Calculated properties

We ran r2SCAN+D3(BJ)-ATM on monoclinic Cu2SiS3 in Cc (-1.5% biaxial strain in the (001) plane) and found that its volume per atom is 16.9 Å³ per atom.